cubic Ba2O6TiZr (Fm-3m) by MACE-MPA-0 (machine-learned potential) → heat of formation -3.30 eV per atom
monoclinic BiBr2Cd2O4Y (Pm) by DFT-r2SCAN (remark: doubtful: it includes the strain energy of another functional's geometry) → heat of formation -1.87 eV per atom